Relaxed structures from a DFT study of the recoil ejection of Hf from the surface of a rearranged form of bare monoclinic HfO2(001), then modified (O replaced by S: 0.9 per nm²)

They can include metastable forms, forms that only their symmetry keeps from distorting, and reference structures, such as a clean host or a free molecule. Many lattices were held, and may come from another functional. Learned potentials proposed many of the starting structures, and made any amorphous part.

A slab (32 Hf, 63 O and 1 S atoms), relaxed in r2SCAN with the first 24 atoms held:
96
Lattice="10.179 0 0 0 10.3684 0 0 0 24" pbc="T T F"
O 4.043 3.686 2
O 9.132 3.686 2
O 4.043 8.87 2
O 9.132 8.87 2
O 1.29 1.035 2.263
O 6.38 1.035 2.263
O 1.29 6.219 2.263
O 6.38 6.219 2.263
Hf 2.806 4.949 2.895
Hf 7.896 4.949 2.895
Hf 2.806 10.133 2.895
Hf 7.896 10.133 2.895
Hf 0.106 2.399 3.099
Hf 5.196 2.399 3.099
Hf 0.106 7.583 3.099
Hf 5.196 7.583 3.099
O 1.55 3.67 3.667
O 6.64 3.67 3.667
O 1.55 8.854 3.667
O 6.64 8.854 3.667
O 3.633 1.3 3.998
O 8.723 1.3 3.998
O 3.633 6.484 3.998
O 8.723 6.484 3.998
O 3.909 3.97 4.599
O 9.004 3.983 4.597
O 3.919 9.166 4.559
O 9.007 9.158 4.604
O 0.864 1.603 5.005
O 5.956 1.608 4.994
O 0.866 6.789 4.988
O 5.957 6.785 4.97
Hf 2.481 7.984 5.446
Hf 2.451 2.827 5.48
Hf 7.556 2.81 5.462
Hf 7.562 7.969 5.455
Hf 4.722 0.242 5.797
Hf 9.848 0.224 5.839
Hf 4.759 5.413 5.816
Hf 9.832 5.432 5.823
O 6.33 9.382 6.242
O 1.216 4.182 6.304
O 6.319 4.15 6.294
O 1.23 9.338 6.303
O 3.162 1.302 6.737
O 8.272 1.295 6.74
O 8.255 6.445 6.668
O 3.205 6.48 6.692
O 3.63 9.028 7.088
O 3.545 3.828 7.207
O 8.661 3.807 7.197
O 8.7 9.023 7.213
O 5.593 6.192 7.6
O 0.431 0.978 7.702
O 5.489 0.975 7.681
O 0.463 6.213 7.681
Hf 7.108 10.119 8.019
Hf 2.035 4.94 8.106
Hf 7.163 4.971 8.076
Hf 2.112 10.126 8.072
Hf 4.417 7.617 8.413
Hf 9.36 2.342 8.491
Hf 4.266 2.356 8.532
Hf 9.551 7.677 8.552
O 0.694 3.611 8.939
O 5.758 3.734 8.944
O 6.116 8.662 8.871
O 0.959 8.825 9.026
O 2.922 6.448 9.276
O 8.053 6.454 9.291
O 2.693 1.222 9.411
O 7.727 1.253 9.358
O 3.448 9.069 9.669
O 8.151 3.936 9.845
O 3.026 3.905 9.86
O 8.454 9.051 9.993
O 5.29 6.736 10.248
O 10.071 1.502 10.433
O 5.02 1.688 10.353
O 0.224 6.855 10.398
Hf 6.942 7.763 10.722
Hf 2.001 7.874 10.732
Hf 1.447 2.798 10.812
Hf 6.451 3 10.813
Hf 4.023 5.373 10.93
Hf 9.19 5.384 10.942
Hf 8.445 0.507 11.053
Hf 3.6 0.303 11.164
O 0.384 4.172 11.706
O 5.405 4.278 11.801
O 2.847 6.514 11.919
O 7.92 6.489 11.907
O 2.184 9.444 11.854
O 2.665 1.816 11.982
O 7.66 1.981 11.992
S 6.098 9.654 12.043
